Calculated properties

formula; symmetry; functional; surface energy [J/m2]
(001)-oriented tetragonal HfTaSe surface; P4/nmm; r²SCAN+rVV10; 0.28